DFT results

Within optB88-vdW//r2SCAN+rVV10, the reaction HfCp(NMe2)3 → C11H22HfN3* + H* (by C-H scission; HfCp(NMe2)3 = (cyclopentadienyl)tris(dimethylamido)hafnium) at a full inhibitor layer of pyrrole (bound by pyrrole → C4H4N* + ½ H2; 4.0 per nm²) on clean Cu(111) surface (1.48 nm² surface unit cell) (remark: not checked against measurements; a product has no bond to the surface, and might desorb; the inhibitors move aside, over an unknown barrier) is found to have a reaction energy from the separated reactants to the adsorbed products of -0.73 eV.

an O vacancy near the interface of amorphous HfO2 on amorphous In2O3 (0.7 Å into the amorphous HfO2 from interface 2, total charge +1, reaction: H in the O vacancy → the vacancy + H on a nearby anion) was studied in r2SCAN + transition-state theory with a kT/h prefactor (remark: one path at one site in one model; may include a change elsewhere in the stack; not checked against measurements), where its log10(k_forward [s⁻¹]), ZPE included, at 125 °C equals -10.4 and its log10(k_forward [s⁻¹]), ZPE included, at 400 °C equals -0.6.

A vanadium interstitial in diamond cubic elemental silicon (overall spin moment 4 μB when the defect charge is +1, 5 μB when it is 0) was studied in DFT (r2SCAN) (remark: the spin is unsure; this level is far from its measurements; this method missed its lab check), where its (+/0) donor level above the valence band equals 0.57 eV and its (+/0) donor level below the conduction band equals 0.21 eV.

Al,F-codoped monoclinic Hf0.5Zr0.5O2 (P21/c) with Al on 3.12% of cation sites and F on 1.56% of anion sites (no applied stress, one SQS realization with cell contents Zr16Hf15AlO63F) was studied in hybrid DFT (HSE06) (remark: not checked against measurements), where its theoretical energy band gap (counting any defect levels) equals 5.46 eV.

Within DFT (PBEsol), YRhIn [P-62m] (r2SCAN structure) is found to have a ρ₀λ product along a (constant mean free path approximation) of 23.9 ×10⁻¹⁶ Ω m², a ρ₀λ product along c (constant mean free path approximation) of 11.9 ×10⁻¹⁶ Ω m² and a ρ·λ (constant-MFP model, with ρ taken as 3/Tr σ) of 17.9 ×10⁻¹⁶ Ω m².

The band of the bend of SiH bonded to three Ge (mixed with the bend of SiH bonded to two Ge and Si; 2 modes per cell) at the reacting site before the step Si-H* + Hf(NMe2)4 → Si-Hf(NMe2)3* + HNMe2 on H-terminated Si0.5Ge0.5(100)-(2×1) (one H per dimer atom) (1.2 nm² supercell) was studied in r2SCAN+rVV10 (remark: not checked against measurements; this method's intensities are noisy on Si and Ge, and weak ones by twofold or more; one random arrangement of the alloy), where its per-cell infrared absorption intensity for light polarized normal to the surface equals 0.1 km/mol.

a 4-atom Sn cluster on bare TiN(100) (lowest flat-lying form) was studied in r2SCAN+rVV10, where its closest Sn···Sn contact within the cluster equals 3.06 angstrom, its nearest-neighbour distance to surface N equals 2.31 angstrom, its net atomic charge summed over the cluster, Bader method equals 0.13 e, its total Hirshfeld spin moment of the cluster equals 0.0 μ_B and its adhesion energy relative to the free cluster frozen in its supported geometry (positive = bound) equals 5.54 eV.

Within RPBE on rescaled r2SCAN geometries, the nitrogen-oxygen complex with each atom occupying its own nickel vacancy in an off-centre position in NiAl (nickel monoaluminide) [Pm-3m, cubic] (CsCl-type lattice, 108-site simulation cell, r(N–O) = 2.65 Å, nominal site separation 4.05 Å, coordination shells of 4 Al + 1 Ni around N and 4 Al + 1 Ni around O, sharing 2 host atoms) (remark: not checked against measurements; may include binding to the vacancies beside the guests; the interaction reaches far, so further shells and periodic images may matter) is found to have an E_b (positive if bound) of 0.451 eV.

Within LAK on r2SCAN geometries, an O vacancy holding two H (charge +1; as H2; the missing O was bonded to 2 In and 2 Zn; nearest metals In at 2.1 Å, Zn at 2.3 Å, In at 2.6 Å, Zn at 3.0 Å and Ga at 3.4 Å) in amorphous InGaZnO_x (In/Ga/Zn molar ratio 1/1/2) (remark: not checked against measurements; a learned potential made the glass; it may ionize in a larger cell; this form is never the stable one in HSE06) is found to have a square root of the second central moment of the full EPR spectrum due to In, Ga and H hyperfine interactions of 580.3 mT, a second-moment width √M_2 of the full In, Ga and H ESR hyperfine envelope omitting the nucleus with the largest share of M_2 of 22.6 mT and an unpaired-spin participation ratio relative to the cell size (about 160 atoms) of 0.031.

Within HSE06 ΔSCF on r2SCAN geometries, an O atom (of a hydroxyl; neighbours In at 2.27 Å (which has 6 O), In at 2.31 Å (5 O), In at 2.41 Å (5 O); H at 0.979 Å; 0.98 Å from the defect) at interstitial H (charge -1; as a hydroxyl; nearest metals In at 2.6 Å, In at 2.7 Å, In at 2.7 Å, Zn at 2.9 Å and Zn at 3.1 Å) in amorphous indium-zinc oxide (1:1 In:Zn) (remark: a learned potential made the glass; metals trap two of the electrons, and in HSE06 such forms are almost never as stable as charge +1; includes a lasting rearrangement of the glass; without the cell's charged background, about 0.2 eV higher per unit of positive charge) is found to have an O 1s chemical shift in binding energy, referenced to the average of all O sites in the defect-free film of 1.66 eV.

Within transition-state theory on rev-vdW-DF2//r2SCAN+rVV10, the etch step (*O)3Si(CH3) + H2O(g) → (*O)3Si(OH) + CH4(g) (H2O replacing CH3) on α-cristobalite SiO2(101) with 4.9 Si-CH3 per nm² (1.63 nm² cell) (remark: r2SCAN+rVV10 missed its lab check on barriers) is found to have a log10 of the elementary-step rate per free surface site in s⁻¹ from the gas at p = 1 Torr and T = 25 °C of -29.7, a log10 of the elementary-step rate per free surface site in s⁻¹ from the gas at p = 1 Torr and T = 250 °C of -16.2, a log10 of the elementary-step rate per free surface site in s⁻¹ from the gas at p = 1 Torr and T = 600 °C of -8.9, a log₁₀[k(25 °C)/s⁻¹] for reaction from the adsorbed complex of -24.2, a log₁₀[k(250 °C)/s⁻¹] for reaction from the adsorbed complex of -8.9 and a log₁₀[k(600 °C)/s⁻¹] for reaction from the adsorbed complex of -0.7.

polar o-Hf0.5Zr0.5O2 with 3.12% of the cations replaced by Ba and 1.56% of the O sites left vacant as compensation ((001) thin film under 0% biaxial strain, one quasirandom Zr16Hf15BaO63 supercell) was studied in DFT (r2SCAN) (remark: not checked against measurements), where its a-axis lattice constant equals 5.288 angstrom, its unit-cell parameter b equals 5.054 angstrom and its cell parameter c equals 5.106 angstrom.

Within DFT (PBEsol), Sc:Hf0.5Zr0.5O2 in the antipolar Pbca phase, 12.5 cation% Sc, with compensating V_O on 3.12% of O sites (no applied stress, one SQS realization with cell contents Hf14Zr14Sc4O62) (remark: not checked against measurements) is found to have a theoretical energy band gap (counting any defect levels) of 3.68 eV.

An O atom (bonded to 1 In and 2 Ga; 3.15 Å from the defect) at interstitial H (charge -1; as a hydroxyl; nearest metals Zn at 2.3 Å, Ga at 2.4 Å, Ga at 2.4 Å, In at 2.8 Å and In at 2.9 Å) in amorphous InGaZnO_x (In/Ga/Zn molar ratio 2/2/1) was studied in HSE06 on r2SCAN geometries (remark: such values missed their lab check; a learned potential made the glass; it may ionize in a larger cell; metals trap two of the electrons, and in HSE06 such forms are almost never as stable as charge +1), where its nuclear quadrupole coupling constant C_Q of ¹⁷O equals 5.73 MHz.

Within DFT (PBEsol), t-phase HfO2 (P42/nmc) with 6.25% Er (cation-site basis) and 1.56% compensating O vacancies (O-site basis) (epitaxial constraint: polar phase (001), biaxial strain 0%, orientation of lowest energy for this phase, 1 SQS, Hf30Er2O63) (remark: not checked against measurements; the tetragonal cell is distorted, and is tetragonal only on average) is found to have a shortest pseudocubic lattice parameter of 5.032 angstrom, an intermediate pseudocubic lattice parameter of 5.077 angstrom and a largest pseudocubic lattice parameter of 5.240 angstrom.

gaseous BCl(acac) (name: (acetylacetonato)chloroboron) was studied in ωB97M-V//ωB97X-D3(BJ) (remark: not checked against measurements), where its adiabatic IE equals 6.11 eV.